W(110) with 0.9 F per nm² on its terrace, etch step *WO + *F → WOF(g) (the W is an adatom, and takes F from the terrace), 1.13 nm² cell by r2SCAN+rVV10 (remark: the saddle may be that of another motion) => Bader charge of the reacting W atom in the activated complex 0.52 e, Bader charge of the reacting F atom in the activated complex -0.74 e